Simulation summary

Crystal	Space group	Functional	Result	observed
Al1 Fe1 Ga2 N4	P2₁	DFT (r2SCAN)	calculated minimum direct energy gap 2.03 eV	-
At3 O4 P1	P-1	r²SCAN+rVV10	calculated minimum direct energy gap 0.52 eV	-
magnesium pyrophosphate	P4₂/ncm	hybrid DFT (HSE06)	calculated minimum direct energy gap 6.75 eV	-
F4 Fe1 Li2	Pbam	r²SCANh	calculated minimum direct energy gap 2.87 eV; theoretical density 3.27 g/cm^3; energy relative to the most stable decomposition products 33 meV/atom	-
BaCu3NbO5	P-1	hybrid DFT (HSE06)	calculated minimum direct energy gap 2.05 eV; theoretical density 5.81 g/cm^3	-
F2 O1 Pt1	Pbcn	r²SCAN+rVV10	calculated minimum direct energy gap 1.44 eV	-
Ni3 O5 Sn1	P-1	r²SCAN+U+rVV10	calculated minimum direct energy gap 1.02 eV	-
2H-tungsten ditelluride	P6₃/mmc	hybrid DFT (HSE06)	calculated minimum direct energy gap 1.36 eV	-
Cr1 Cu1 F6 Sr1	P2₁2₁2₁	r²SCAN+U	calculated minimum direct energy gap 1.31 eV	-
Ba2 O5 Rh1	Pnma	hybrid DFT (HSE06)	calculated minimum direct energy gap 1.63 eV	-
BPO4	F-43m	hybrid DFT (HSE06)	calculated minimum direct energy gap 7.74 eV; theoretical density 2.22 g/cm^3	BPO4 (I-4): density = 2.81 g/cm³
Ga1 O4 Ru1	I4₁md	hybrid DFT (HSE06)	calculated minimum direct energy gap 1.48 eV	-
H2 In1 O4 Rh1	Pm	hybrid DFT (HSE06)	calculated minimum direct energy gap 3.48 eV; calculated band gap including spin-orbit coupling 3.19 eV	-
F4 Ga1 H1	R3c	r²SCAN+rVV10	calculated minimum direct energy gap 6.60 eV	-
Ge1 Ir1 Li2 O6	R3	hybrid DFT (HSE06)	calculated minimum direct energy gap 1.92 eV	-
Bi3 Fr5 Pt1 Sr3	Pmn2₁	r²SCAN+rVV10	calculated minimum direct energy gap 1.08 eV	-